Calculated properties

CH$_{2}$CHCCH* dissociation to CHCHCCH* + H* at the (10$\bar{1}$5) surface of ruthenium was studied in harmonic transition-state theory on optB88-vdW//rev-vdW-DF2 (remark: the same calculation in rev-vdW-DF2 missed its lab check on barriers), where its log10 of the forward rate coefficient in s⁻¹ at 200 °C equals 8.3, its log10 of the forward rate coefficient in s⁻¹ at 300 °C equals 9.1, its log10 of the forward rate coefficient in s⁻¹ at 400 °C equals 9.7, its log10 of the site-normalized backward rate constant in s⁻¹ at unit coverages, 300 °C equals 7.1 and its log10 of the reactive sticking coefficient at 300 °C equals 0.0.